DFT results

r2SCAN gives interstitial H in amorphous InGaZnO4 (remark: a learned potential made the glass; not checked against measurements; leaves out levels buried in the valence band; some of its traps are shallow in r2SCAN, and may ionise in a larger cell) a standard deviation over sites of the filled Kohn-Sham defect level (charge -1, as a hydroxyl beside two trapped electrons) of 0.37 eV.
HSE06 (relaxed in HSE06) gives H_i in a-Ga-Zn-O (Ga:Zn = 1:2) (remark: a learned potential made the glass; not checked against measurements; leaves out levels buried in the valence band; some of its traps are shallow in r2SCAN, and may ionise in a larger cell) a standard deviation over sites of the filled Kohn-Sham defect level (charge -1, as a hydroxyl beside two trapped electrons) of 0.37 eV.